Computed values

Rb6HgS4 (space group P63mc), Tl substituting for Hg, 1 in 4 by LDA (remark: doubtful: the moment doesn't fit the electron count, so bands are partly filled on this k-mesh) -> net spin magnetic moment per cell 0.755 Bohr magnetons, maximum atom-resolved spin moment 0.123 Bohr magnetons
ordered GaP0.25As0.75 (space group No. 115), V_P^{0}, calculated in a cell of 32 atoms by HSE06 (remark: doubtful) -> net spin magnetic moment per cell 0.000 Bohr magnetons, maximum atom-resolved spin moment 0.000 Bohr magnetons
wolframite-type VInO4, P_O (2-fold site), with 3.12% phosphorus by GGA-PBEsol -> net spin magnetic moment per cell 1 Bohr magnetons, maximum atom-resolved spin moment 0.355 Bohr magnetons
rutile PbO2, Sc_Pb, site fraction 1/8 by HSE06 (remark: doubtful) -> net spin magnetic moment per cell 1 Bohr magnetons, maximum atom-resolved spin moment 0.195 Bohr magnetons